Calculated properties

| compound | space group | system | method | hydrogen–carbon bond distance in the defect center [Å] |
|---|---|---|---|---|
| o-HfO2 | #29 | C_O-H_i associate, q = +1, 3-coordinate O site, point group C1 | PBEsol at r2SCAN's lattice | 1.107 |